At the r²SCAN with semicore states level, a Ga atom (bonded to 4 O at 1.83 to 1.89 Å) (the 3rd highest in coupling of 3 such) in amorphous oxide of Ga and Zn in the atomic ratio 2:1 (defect-free, quenched sample 7) (remark: such values missed their lab check; a learned potential made the glass) shows a ⁷¹Ga quadrupole coupling C_Q (eQV_zz/h) of -10.6 MHz. According to RPBE on rescaled r²SCAN geometries, interstitial C in Ta2N in P-31m (most stable site, C taken from diamond) (remark: not checked against measurements; the lowest interstitial has a host atom off its site, which may take a high barrier to reach; in the undisturbed crystal it would dissolve less, bind to vacancies more strongly and perhaps move faster) has a dissolution energy neglecting zero-point vibrations of -0.24 eV. According to r²SCAN, Rh in an interstitial position (Rh_i) in α-Al2O3 in No. 167 (in its lowest form at each charge) (remark: not checked against measurements) has a transition level ε(3+/2+) measured from the VBM of 2.59 eV, a dε(+3/+2)/dP, referenced to the VBM of -10 meV/GPa and a d(EC − ET)/dp, +3/+2 level of 60 meV/GPa. According to LDA, monoclinic P21/c Hf0.75Zr0.25O2 with 6.25% cation-site Mg doping and 3.12% of O sites vacant for charge compensation (stress-free, one quasi-random Hf23Zr7Mg2O62 cell) (remark: not checked against measurements) has a calculated energy band gap (counting any defect levels) of 3.61 eV. According to HSE06 on r²SCAN geometries, a Zn atom (bonded to 4 O; 3.38 Å from the defect) at interstitial H (charge -1; as H on metal; nearest metals Zn at 1.7 Å, In at 2.0 Å, Ga at 3.0 Å, In at 3.3 Å and Zn at 3.4 Å) in amorphous indium gallium zinc oxide with an atomic ratio of In:Ga:Zn = 3:2:1 (remark: such values missed their lab check; a learned potential made the glass; usually not the lowest form at this charge; includes a lasting rearrangement of the glass) has a ⁶⁷Zn C_Q of 15.3 MHz. At the r²SCAN+rVV10 on rescaled rev-vdW-DF2 geometries level, outward migration of carbon at W(100) (1.2 C atoms/nm², from its most stable site 2.15 to 4.3 Å deep to that up to 2.15 Å deep) (remark: not checked against measurements; not the effective barrier, as the route passes a lower minimum that would trap the atom) shows a transition-state energy relative to the initial state, excluding zero-point energy of 1.87 eV. At the RPBE ΔSCF on r²SCAN+rVV10 geometries level, a Br atom (bonded to 3 Cu of the surface) of reacted SiH2Br2 (split into BrH2Si (on Cu) and Br (on Cu)) on bare Cu(111) slab (coverage 1.14 per nm²) (remark: its lab check passed, but had no case like this; other products may be lower) shows a Br 3d5/2 binding energy (referenced to the Fermi level, calibrated to one measured line) of 68.82 eV. At the RPBE//rev-vdW-DF2 level, Ru(dmpd)2 adsorbed on Ru(0001) precovered with 0.6 dmpd per nm² (1.59 nm² cell, dmpd: 2,4-dimethylpentadienyl) (remark: the same calculation in rev-vdW-DF2 missed its lab check on clean surfaces) shows an adsorption energy E_ads (negative = bound) of 1.42 eV and a ΔE_ads relative to the clean surface (positive = weaker adsorption) of 0.47 eV. According to CCSD(T)//ωB97X-D3(BJ), gaseous Si(OMe)2(OiPr) (name: isopropoxodimethoxosilicon) (remark: not checked against measurements) has an IE_v of 7.49 eV, a first adiabatic ionization energy of 5.88 eV, an EA_vert of 0.57 eV, an adiabatic electron affinity (AEA) of 1.48 eV and a VDE (anion) of 2.37 eV. According to optB86b-vdW on r²SCAN geometries, vacancy-mediated migration of Pd in NbB2 in No. 191 (on Nb's site, paired with a vacancy of Nb) (remark: not checked against measurements; an upper bound; activation energies built on it missed their lab check) has a migration barrier within the (001) plane of 4.90 eV, an Em (3D), upper bound of 7.82 eV and an E_saddle,max (solute hops) − E_min (solute–vacancy pair) of 0.65 eV. At the RPBE at r²SCAN's lattice level, the Li-C pair (Li_i–C_As) in zinc-blende GaAs in No. 216 (charge 0, C3v symmetry) shows a length of the Li–C bond at the defect center in a supercell of 64 lattice sites with single-k-point sampling of 2.249 Å and a ⟨d(C–Ga)⟩ (defect C, 4 neighbors, 64-site cell, 1 k-point) of 2.091 Å. According to DD-PBE0 on r²SCAN geometries, interstitially incorporated Sn in amorphous Ta2O5 (mean over cells' lowest sites) (remark: not checked against measurements; a learned potential made the glass) has a transition level ε(4+/2+) measured from the VBM of 2.55 eV. According to r²SCAN ΔSCF, a Ta atom (bonded to 5 N at 2.22 to 2.28 Å; 1.8 Å from the defect's centre; 4.4 Å into the electrode from the electrode's outer plane) at an N vacancy (4.4 Å into the electrode from the electrode's outer plane) in a stack of TaN(001)/a-Al2O3/TaN(001) stack with 4.8 extra O atoms per nm² (remark: atoms' shifts narrowly missed their lab check; one small model of the interface; the stack has a lower, rebuilt form) has a Ta 4f chemical shift relative to the same atom in the absence of the defect of -0.69 eV. According to r²SCAN+rVV10, a loss peak (mostly the Si-H stretch of SiH bonded to three Si) in the infrared difference spectrum (after less before, reacting groups only, field normal to the surface, 20 cm-1 line width) of the step SiH2Cl2(g) → SiH2Cl* + Cl* (at two neighbouring top atoms (bare Si and bare Si)) on otherwise hydrogen-terminated Si(111) surface (1.2 nm² cell) (remark: not checked against measurements; the product may have lower forms) has a decrease in IR intensity per cell (single-line equivalent, matched by peak height) of 14 km/mol. According to binary-encounter-Bethe (BEB) theory on Hartree-Fock orbitals with an ωB97M-V threshold, gaseous Hf(vinyl)4 (name: tetravinylhafnium) (remark: not checked against measurements) has a Maxwellian electron-impact ionization rate coefficient at Te = 2 eV of 9.3e-16 m³/s. According to r²SCAN, Cl on O's site in monoclinic ZrO2 in P21/c (charge -1, at a 3-fold site of O, C1 symmetry, atom: the defect's Cl, with 3 Zr and 8 O as neighbours) has a largest principal self-force constant with all other atoms frozen of 23.6 eV/Å², a self-force constant along the middle principal axis with the rest of the lattice frozen of 9.47 eV/Å² and a smallest eigenvalue of the on-site force-constant matrix with all other atoms held fixed of 4.46 eV/Å². At the r²SCAN+rVV10 level, a Si atom (in C4H12NSi; bonded to 2 H and N, and to O of the surface) of the adsorbed product of the step SiH2(NEt2)2 → SiH2(NEt2)* + NEt2* on bare wurtzite ZnO(10-10) (coverage 0.75 per nm²) (remark: the product may have lower forms) shows a Si–H bond length of 1.48 Å, a Si–N bond length of 1.78 Å, a silicon–oxygen bond distance to the surface of 1.64 Å and a vertical distance above the highest heavy atom of the adsorbate-free surface of 1.6 Å. At the PBEsol (partly with r²SCAN force constants) + T-matrix and Boltzmann transport level, Mn at the Ga position (MnGa) in ZnInGaO4 in No. 160 (ordered model, neutral, 4 unpaired electrons, 1e20 defects/cm³) (remark: the same calculation in r2SCAN missed its lab check; leaves out scattering by the defect's spin or reorientation; the real, disordered material conducts heat much less well) shows a mean phonon-defect scattering rate at 0.5 THz (force-constant perturbation only) of 0.0032 ns⁻¹, a mean phonon-defect scattering rate at 1 THz (force-constant perturbation only) of 0.048 ns⁻¹, a mean phonon-defect scattering rate at 1.5 THz (force-constant perturbation only) of 0.28 ns⁻¹, a mean phonon-defect scattering rate at 2 THz (force-constant perturbation only) of 1.2 ns⁻¹, a mean phonon-defect scattering rate at 3 THz (force-constant perturbation only) of 18 ns⁻¹ and a mean phonon-defect scattering rate at 4 THz (force-constant perturbation only) of 13 ns⁻¹. At the r²SCAN level, Mn_Ni substitutional defect at the coincidence-site interface of NiAl(110) and cubic (3C) SiC(111) with Si termination (one solute atom per 1.16 nm², matched at 10:14 surface cells, rotated by 10.9°, SiC strained by 1.4% and -0.6%) (remark: this method missed its lab check; an idealized interface, with no sites tried inside the SiC; may not be fully relaxed; includes a transfer of charge that parted faces wouldn't have) shows a Rice-Wang change in work of separation per solute atom, solute on the SiC fracture surface (negative if embrittling) of 0.74 eV and a ΔW_sep (solute on the SiC fracture surface) of 0.10 J m⁻². At the r²SCAN level, an O atom (bonded to 1 In and 3 Zn; 2.54 Å from the defect) at interstitial H (charge -1; as a hydroxyl; nearest metals Zn at 2.4 Å, In at 2.5 Å, Zn at 2.6 Å, In at 2.7 Å and Zn at 2.7 Å) in amorphous oxide of In and Zn in the atomic ratio 1:2 (remark: not checked against measurements; a learned potential made the glass; it may ionize in a larger cell; metals trap two of the electrons, and in HSE06 such forms are almost never as stable as charge +1; without the cell's charged background, about 0.2 eV higher per unit of positive charge; with the core hole its sign may differ) shows an initial-state O 1s core-level binding energy shift relative to the O average in the defect-free film of 0.15 eV and an O 1s binding energy shift without final-state effects, relative to the same atom in the absence of the defect of -0.08 eV. According to ωB97M-V//ωB97X-D3(BJ), Ta(CH3)2Cl2I + HI → Ta(CH3)Cl2I2 + CH4 (gas-phase protonolysis) (remark: this method missed its lab check on activation energies) has an activation enthalpy ΔH‡ at 298 K for the singlet pathway from isolated reactants of 41.4 kJ mol⁻¹. At the r²SCAN level, Mn at the coincidence interface of Mo(110) with Ru(0001) (one solute atom per 1.05 nm², matched at 15:16 surface cells, rotated by 24.7°, Ru strained by 3% and 0.9%) (remark: this method missed its lab check; an idealized interface, with no sites tried inside the Ru) shows a solute-induced change in the work of separation per solute atom in the Rice-Wang model, solute on the Mo side after fracture (negative = embrittling) of -0.34 eV and a work of separation with solute minus that without, per area (solute on the Mo side of the fracture) of -0.05 J m⁻². At the rev-vdW-DF2 level, the reaction 1/2 [NiCl2]2(g) + chd(g) → Ni(s) + C6H6(g) + 2 HCl(g) (chd: 1,3-cyclohexadiene) (remark: this method missed its lab check, putting depositions too far uphill) shows a reaction energy without zero-point or thermal corrections of -1.08 eV, a ΔG_rxn (200 °C, each gas at 1 bar) of -1.99 eV, a ΔG_rxn (300 °C, each gas at 1 bar) of -2.14 eV and a ΔG_rxn (400 °C, each gas at 1 bar) of -2.29 eV. According to GGA-PBEsol, tetragonal (P42/nmc) Hf0.5Zr0.5O2 co-doped with 6.25 at.% Ge and 6.25 at.% Ce (cation basis) (stress-free, one quasi-random Hf14Zr14Ge2Ce2O64 cell) (remark: not checked against measurements) has a short lattice constant of the pseudocubic cell of 5.079 Å, a second-longest pseudocubic lattice parameter of 5.111 Å and a maximum pseudocubic lattice parameter of 5.114 Å. At the r²SCAN ΔSCF level, a Ga atom (neighbours O at 1.82, 1.83 and 1.86 Å; H at 1.63 Å; nearest metal Zn at 2.96 Å; 1.63 Å from the defect) at an O vacancy holding two H (charge 0; as two H on metals; the missing O was bonded to 1 In, 1 Ga and 1 Zn; nearest metals Ga at 1.7 Å, Zn at 2.1 Å, In at 2.2 Å, Zn at 3.4 Å and Ga at 3.5 Å) in amorphous indium gallium zinc oxide with an atomic ratio of In:Ga:Zn = 2:1:2 (remark: not checked against measurements; a learned potential made the glass) shows a Ga 2p core-level binding energy shift relative to the Ga average in the defect-free film of 0.42 eV. At the r²SCAN-D4//ωB97X-D3(BJ) level, the gas-phase ligand exchange YCl3 + AlI3 → YCl2I + AlClI2 (remark: not checked against measurements) shows a reaction enthalpy ΔHr (298 K) of -2.5 kJ mol⁻¹. At the PBE0-D3(BJ)//ωB97X-D3(BJ) level, the gas-phase dissociative electron attachment e⁻ + LaCp2(SiH3) → LaCp2 + SiH3⁻ (remark: not checked against measurements) shows a thermochemical onset at 0 K of 1.22 eV. At the PBEsol on r²SCAN geometries level, vacancy-mediated migration of Re in RuTi in No. 221 (on Ru's site, paired with a vacancy of Ru, rich limits set by the pure elements or spontaneous vacancies, ignoring other compounds) (remark: the same calculation in r2SCAN missed its lab check; diffusion in real samples may be far faster) shows a Ru-rich activation energy for diffusion via equilibrium vacancies of 7.17 eV and a Ti-rich activation energy for diffusion via equilibrium vacancies of 5.66 eV. According to ωB97M(2)//PBE0-D3(BJ), the gas-phase reaction CH2CHNCCH2 → CH2CNH + C2H2 (remark: not checked against measurements) has a heat of reaction, ΔH, at 298 K of 139.0 kJ mol⁻¹. At the r²SCAN level, an O atom (bonded to 2 In and 1 Ga; 2.77 Å from the defect) at an O vacancy holding one H (charge +1; as H on metal; the missing O was bonded to 3 Ga; nearest metals Ga at 2.0 Å, Ga at 2.1 Å, Ga at 2.2 Å, In at 3.5 Å and In at 3.7 Å) in amorphous In-Ga oxide (In:Ga = 1:5) (remark: such values missed their lab check; a learned potential made the glass) shows a ¹⁷O quadrupolar coupling constant C_Q of 5.35 MHz and an asymmetry ηQ of the quadrupole coupling tensor of 0.89. At the RPBE//r²SCAN+rVV10 level, the reaction N-H* + InMe3 → N-InMe2* + CH4 (first ligand exchange) on θ-TaN(0001), with a full layer of NH in the places of the next N (0.89 nm² cell) (remark: r2SCAN+rVV10 missed its lab check on barriers; a structure isn't fully relaxed; its electronic state is in doubt) shows an activation barrier from the adsorbed state of 1.23 eV, a relative energy of the transition state (zero = separated reactants) of 1.76 eV, an energy barrier of the reverse surface reaction, from adsorbed products of 1.83 eV and an effective energy barrier including the desorption step (largest climb from any state to any later state) of 1.76 eV. At the harmonic transition-state theory on rev-vdW-DF2 level, cyclo[C(CH2CH3)CH2CH2CH2CH2]* → cyclo[C(CH2CH3)CH2CH2CH2CH]* + H* on Al/Ru-terminated RuAl(110) (remark: this method missed its lab check on barriers) shows a lg(k_rev/s⁻¹) at 300 °C, site-normalised, unit coverages of 6.1.